Formula  Symmetry  System  Functional  Remark  Result
amorphous multicomponent oxide with In, Ga and Zn cations in a mole ratio of 1:3:2  -  O atom (bonded to 2 Ga and 2 Zn; to 2 Ga and 1 Zn without the defect; 3.79 Å from the defect) at an O vacancy (charge +2; the missing O was bonded to 2 Ga; nearest metals Ga at 1.6 Å, Ga at 2.7 Å, Zn at 2.8 Å, Ga at 3.1 Å and In at 3.5 Å)  HSE06 on r2SCAN geometries  such values missed their lab check; a learned potential made the glass; includes a lasting rearrangement of the glass  nuclear quadrupole coupling constant C_Q of ¹⁷O 1.56 MHz
c-BN  -  Zn in an interstitial position, zero net charge  DFT (PBEsol)  from a small supercell, whose images affect the defect strongly  on-site force constant of Zn along the softest direction 24.6 eV/Å²; intermediate principal value of the onsite force-constant tensor Φii of the zinc atom 30.8 eV/Å²; on-site force constant of Zn along the stiffest direction 33.6 eV/Å²
a-As2Se3  -  one He atom  transition-state theory on PBE0-D3(BJ) on r2SCAN+rVV10 geometries  not checked against measurements; a learned potential made the glass; uncertain by an order of magnitude or more; a real film may be far more permeable; in some cells a lower path may be missing, or the top is approximate, as no saddle converged  base-10 logarithm of the dilute-gas permeability P in mol/(m s Pa) at 25 °C, median across 5 cells -20.7; base-10 logarithm of the dilute-gas permeability P in mol/(m s Pa) at 200 °C, median across 5 cells -17.9; base-10 logarithm of the dilute-gas permeability P in mol/(m s Pa) at 400 °C, median across 5 cells -16.5
reaction of neutral HF with SiF3-CH2OH in water that breaks the Si-C bond (cluster model of an as-made or post-plasma low-k film)  -  3 additional explicit water molecules, 1 M etchant, associative mechanism  PBE0-D3(BJ)/SMD//B3LYP-D4  this method missed its lab check; the change with temperature is unreliable  per-bond log10 TST rate (rate in s⁻¹) for 1 M etchant at T = 80 °C -5.9
Ni(111) (clean surface)  -  ordered monolayer of the carboxylic acid C12H24O2 (R-COOH → RCOO* + ½ H2, R = undecyl)  rev-vdW-DF2  this kind of calculation missed its lab check  surface density that minimises the energy per adsorbed molecule (3.85, 4.81 and 5.5 compared) 4.81 molecules/nm²
adsorbed Mo atom on the Si termination of C11b MoSi2(101)  -  most stable termination, unreconstructed  DFT (r2SCAN)  this method missed its lab check on pure metals' adatoms; this ideal face wouldn't be stable in equilibrium; may not be converged with the cell's size  Ea of diffusion ∥ [010], formation energy included, stoichiometric crystal at 300 °C 3.09 eV
inward diffusion of C at the Sc-terminated ScSi(010) surface  -  axes c < a < b, 1.7 C atoms/nm², from its most stable site on the surface to that up to 2.15 Å deep  BEEF-vdW on rescaled rev-vdW-DF2 geometries  not checked against measurements; run without spin, though it may be magnetic  effective barrier for the overall process, ZPE not included 0.74 eV
C2H4 adlayer on the Rh(100) surface  -  A = 1.16 nm²  rev-vdW-DF2  -  mean adsorption energy (per adsorbate, negative for favorable adsorption) at a surface density of 0.9 nm⁻² -1.43 eV; mean adsorption energy (per adsorbate, negative for favorable adsorption) at a surface density of 1.7 nm⁻² -1.43 eV; mean adsorption energy (per adsorbate, negative for favorable adsorption) at a surface density of 2.6 nm⁻² -1.41 eV; mean adsorption energy (per adsorbate, negative for favorable adsorption) at a surface density of 3.4 nm⁻² -1.40 eV; mean adsorption energy (per adsorbate, negative for favorable adsorption) at a surface density of 4.3 nm⁻² -1.38 eV; mean adsorption energy (per adsorbate, negative for favorable adsorption) at a surface density of 5.2 nm⁻² -1.31 eV
breaking of the silicon–germanium bond of SiH3-GeH3, a cluster mimicking SiGe, by the F⁻ anion with the NH4⁺ cation in water  -  associative mechanism, 3 additional explicit waters, preformed etchant complex at 1 mol/L  DLPNO-CCSD(T)/CBS//B3LYP-D4 plus ωB97M-V/SMD solvation  this method missed its lab check; no saddle was found, so a constrained structure stands in for it  G(TS2) − G(separated reactants) for the Si–Ge bond-breaking step at 25 °C 67.1 kJ mol⁻¹; TS3 free energy referenced to the free reactants (Si-O bond making, 25 °C) 71.2 kJ mol⁻¹
HfZrO4  Pc  C on O's site, on the O site with 1 Hf + 2 Zr neighbours at a mean 2.11 Å, net spin 1 μB at charge +1 and 0 μB at charge 0, in a metastable form at charge +1  hybrid DFT (HSE06)  one charge is never the lowest (negative U); the host also self-traps holes; such barriers missed their lab check, and real ones can be far lower  classical hole-capture energy barrier from the crossing of the configuration-coordinate curves, initial charge 0 0.85 eV; Marcus barrier for hole capture in charge state 0 0.86 eV
interstitial H near the interface of SiO2 on Si0.75Ge0.25(110) strained to Si  -  d = 0.3 Å from interface 1 into Si0.75Ge0.25, q = +1: 2 Si neighbours, q = -1: 1 Si neighbours  TASK  one site in one model; shallow levels aren't counted  equilibrium charge state with EF = E_VBM of Si0.75Ge0.25 1 e; stable defect charge state at EF = EC of Si0.75Ge0.25 -1 e
the aqueous cleavage of the Si-O bond of Si(OSiH3)3-OSiH3 (a cluster model of SiO2) by two HF  -  3 further explicit waters, etchant at 1 mol/L, its parts already together, associative path  ωB97M-V/SMD//B3LYP-D4  this method missed its lab check; the change with temperature is unreliable  largest free energy barrier at 80 °C measured from the reactants or any preceding minimum 78.9 kJ mol⁻¹; decadic logarithm of the Eyring–Polanyi rate per bond in s⁻¹ at 80 °C with the pre-formed etchant complex at 1 mol dm⁻³ 1.2
V_O with added H near the a-SiO2/a-InGaZnO4 interface  -  distance from interface 2 into the amorphous SiO2: 5.6 Å  TASK  one site in one model; a metastable level in HSE06; the passivant doesn't stay bonded at the defect; its depth differs with its charge; the same calculation in HSE06 missed its lab check  trap energy ET − EV for the +3/+2 transition, with respect to the a-InGaZnO4 valence band 1.32 eV; trap energy ET − EV for the +2/+1 transition, with respect to the a-InGaZnO4 valence band 0.21 eV
amorphous Ru50Ta50  -  melt-quenched  r2SCAN on PBEsol geometries  a learned potential made the glass  approximate relative weight of Ru states in the projected DOS at EF 53 %; approximate relative weight of Ta states in the projected DOS at EF 47 %
gas-phase dissociation SeMePh⁻ (in loosely held pieces) → SePh + CH3⁻  -  -  ωB97M-V//ωB97X-D3(BJ)  not checked against measurements; the ion is at best metastable  energy of dissociation at 0 K 2.20 eV
amorphous InGaZnO4 quenched at 3 K/ps  -  Zn atom (with a share of the trapped electrons; neighbours O at 2.00, 2.05 and 2.08 Å; nearest metal Ga at 2.42 Å; 2.46 Å from the defect) at interstitial H (charge -1; as a hydroxyl; nearest metals Zn at 2.5 Å, In at 2.6 Å, In at 2.7 Å, In at 2.7 Å and In at 2.7 Å)  r2SCAN ΔSCF  not checked against measurements; a learned potential made the glass; metals trap two of the electrons, and in HSE06 such forms are almost never as stable as charge +1; includes a lasting rearrangement of the glass; without the cell's charged background, about 0.2 eV higher per unit of positive charge  Zn 2p core-level binding energy shift relative to the Zn average in the defect-free film -0.20 eV
monoclinic ZrO2  -  Ni dopant on a Zr site, total magnetic moment 2 μB for q = -2 and 1 μB for q = -3  DD-r2SCAN  one vibration describes it poorly; from an extrapolated curve; such values missed their lab check  Huang–Rhys factor S for relaxation in charge state -3 from the geometry of charge state -2 73
2H-WSe2  -  pair made of a Nb dopant on a W site and a P dopant on a Se site, 2H polytype, at the measured lattice, charge 0, atom: P with 2 W at 2.38 Å and 1 Nb at 2.43 Å, part of the defect  DFT (r2SCAN)  -  ground-state Bader charge of P -0.61 e
Si  -  pair made of a substitutional Al atom and a substitutional Sn atom, total magnetic moment 1 μB for q = 0 and 0 μB for q = -1  DD-r2SCAN  the pair isn't bound at some charges  (−/0) CTL above the VBM 0.20 eV; (−/0) CTL below the CBM 0.94 eV
H-terminated Ge(111) (one H per surface Ge atom)  -  etch step (*Ge)3GeH + Br2(g) → (*Ge)3GeBr + HBr(g) (Br2 replacing H), in-plane cell area of 1.25 nm²  r2SCAN+rVV10  its k-points omit Γ, so the gap may be too wide  highest occupied level of the slab relative to the vacuum level before reaction -4.69 eV; position of the slab's lowest empty level prior to reaction, with the vacuum level set to zero -3.21 eV; highest occupied orbital energy ε_HOMO of the slab relative to E_vac (post-step, any volatile product removed) -4.98 eV; vacuum-referenced energy of the slab's lowest unoccupied state after reaction and desorption of any volatile product -3.49 eV
wurtzite AlN with Be on 25% of the cation sites and Sn on 25% of the cation sites  -  stress-free, one quasi-random Al24Be12Sn12N48 cell, uniform polarization reversal through the layered hexagonal structure  DFT (PBEsol)  not checked against measurements  ferroelectric switching barrier 280.1 meV per formula unit; reaction energy of polarization switching, E_final − E_initial, without dopant rearrangement 8.3 meV per formula unit; ½ΔP on switching, c-axis component 131.9 μC/cm²
(0001) face of beta-Si3N4 carrying 6.0 NH2 sites and 6.0 NH sites per nm²  -  band of the antisymmetric Si-N stretch of NH bonded to two Si (2 modes per cell) at the reacting site before the step N-H* + HfBr4 → N-HfBr3* + HBr, simulation cell of 1.5 nm²  rev-vdW-DF2  not checked against measurements; less sure, as it couples to atoms that were held  per-cell infrared absorption intensity for light polarized normal to the surface 5.2 km/mol
inward diffusion of F at the Nb(110) surface  -  1.6 F atoms/nm², from its most stable site up to 2.15 Å deep to that 2.15 to 4.3 Å deep  rev-vdW-DF2  not checked against measurements; a lower minimum on the outer side makes the barrier from there higher  effective barrier for the overall process, ZPE not included 0.00 eV; ZPE correction to the activation energy -0.01 eV; attempt frequency at 300 °C 4.3e+12 s⁻¹
amorphous In-Ga-O with In:Ga = 1:2  -  O atom (bonded to 3 In and 1 Ga at 1.93 to 2.56 Å), defect-free, melt-quenched sample 5  r2SCAN with semicore states  such values missed their lab check; a learned potential made the glass  nuclear quadrupole coupling constant C_Q of ¹⁷O 3.45 MHz
amorphous Ga-Zn-O with Ga:Zn = 1:5  -  O atom (bonded to 1 Ga and 2 Zn; 3.88 Å from the defect) at interstitial H (charge +1; as a hydroxyl; nearest metals Zn at 2.4 Å, Zn at 2.4 Å, Zn at 2.5 Å, Zn at 2.5 Å and Zn at 2.7 Å)  LAK on r2SCAN geometries  such values missed their lab check; a learned potential made the glass  nuclear quadrupole coupling constant C_Q of ¹⁷O 5.30 MHz
cubic zinc-blende GaN with 4.17% of the cations substituted by Sr and 4.17% by Ge  -  fully relaxed, single Ga44Sr2Ge2N48 SQS  r2SCAN+rVV10  not checked against measurements  ΔE vs. wurtzite (B4) 32.4 meV per formula unit
amorphous multicomponent oxide with In, Ga and Zn cations in a mole ratio of 1:1:4  -  metal atom (of those within 4 Å) whose 1s level changes most at interstitial H (charge +1)  HSE06 ΔSCF on r2SCAN geometries  not checked against measurements; a learned potential made the glass; without the cell's charged background, about 0.2 eV higher per unit of positive charge; most sites include a lasting rearrangement of the glass  In 3d BE shift vs. the defect-free film's In mean (average of 5 In sites) 0.41 eV; lowest In 3d chemical shift from the mean indium binding energy in the defect-free film (5 sites where the atom is indium) 0.11 eV; In 3d binding energy minus its mean over In atoms in the defect-free film, highest of 5 sites where the atom in question is In 0.76 eV
sapphire (Al2O3)  -  pair made of a Ga dopant on an Al site and a Zn dopant on an Al site, charge 0, spin 1/2, about C1 symmetry, nucleus: Zn with 5 O at 1.91 to 2.16 Å, part of the defect, 2.26 Å from the atom with the most spin  PBEsol on HSE06 geometries  HSE06, which gave the structure, may spread the hole too far; the isotropic part lacks core polarization  a_iso(⁶⁷Zn) -20.4 MHz; axial component (A∥ − A_iso)/2 of the ⁶⁷Zn hyperfine tensor 10.9 MHz
bare bixbyite In2O3(111) surface  -  ligand transfer O* + POCl3 → O-POCl2* + Cl*, which hands Cl to a top In atom (originally bonded to 5 O), cell area 1.78 nm²  r2SCAN+rVV10  the ligand ends on another atom  zero-point energy correction to the reaction energy, from separated reactants to product 0.05 eV
Sr:ZrO2, tetragonal P42/nmc, 3.12% cation-site substitution with 1.56% compensating and 3.12% additional uncompensated O-site vacancies  -  fully relaxed, single Zr31SrO61 SQS  DFT (PBEsol)  the same calculation in r2SCAN+rVV10 missed its lab check; the tetragonal cell has distorted in this method  energy above the polar orthorhombic phase (Pca2_1) 4.5 meV per formula unit
(Zn, Ta) co-doped anatase TiO2 (1 Zn_Ti + 2 Ta_Ti in 16 f.u.)  -  lowest-energy arrangement identified, zero stress, space group P-4m2, ideal anatase setting with a ≤ b, monodomain, clamped (constant-strain) response at 0 K  DFT (PBEsol)  the same calculation in r2SCAN+rVV10 missed its lab check  εr along b between E = −1 and +1 MV/cm 60.8; change in polarization along b on applying 1 MV/cm 5.29 μC/cm²; volumetric capacitive energy density at 1 MV cm⁻¹ along b 2.61 J/cm³
clean Ge(001)-(2×1)  -  neutral S atom on Ge's site, surface supercell of 1.28 nm²  r2SCAN+rVV10  its electronic state is in doubt  mean nearest-neighbour S–host distance in the fourth atomic layer, between dimer rows 2.55 angstrom